Calculated properties

Crystal, Symmetry, Case, Functional, Mean initial-state EB(C 1s) [eV], Initial-state ΔEB of C 1s (max − min over sites) [eV]
Sc₃C₂ (scandium carbide), "C2/m, No. 12", element: C, "r2SCAN, initial state alone", 281.99, 0.46